PET-OMat-S (machine-learned potential) run on V2MoB4 (space group Immm) finished: bulk modulus = 275 GPa
HSE06 hybrid DFT run on Ta3V8Au (space group P3m1) finished: bulk modulus = 209 GPa
r2SCAN meta-GGA run on YInS2 (space group R3m) finished: bulk modulus = 38 GPa
SevenNet-l3i5 (machine-learned potential) run on Co5Cu2 (space group R-3m) finished: bulk modulus = 205 GPa
PET-OMAD-S (machine-learned potential) run on NaSr3PbB3N6 (space group R-3m) finished: bulk modulus = 75 GPa
MACE-MPA-0 (machine-learned potential) run on CaCu3AuAl8 (space group C2/m) finished: bulk modulus = 101 GPa
DFT (PBEsol) run on Fe6CoPt2Ni (space group P4mm) finished: bulk modulus = 213 GPa
PET-MAD-S 1.6 (machine-learned potential) run on Sc4SbS2 (space group Cmcm) finished: bulk modulus = 85 GPa
DFT (PBEsol) run on Rb2YScS4 (space group P-3m1) finished: bulk modulus = 49 GPa
SevenNet-0 (machine-learned potential) run on ordered CaMgSi0.75Ge0.25 (space group I4mm) finished: bulk modulus = 54 GPa
HSE06 hybrid DFT run on SrGa2S4 (strontium thiogallate) (space group I422) finished: bulk modulus = 35 GPa
SevenNet-0 (machine-learned potential) run on Pd3NiSb8 (space group R-3) finished: bulk modulus = 88 GPa